Simulation summary

compound, space group, case, method, electron work function [eV]
La12Ni6Pb(411) slab, "Im-3, cubic", no spin, r²SCAN, 2.71
BFeMn(20-1) slab, "C2/m, monoclinic", -, r²SCAN, 4.61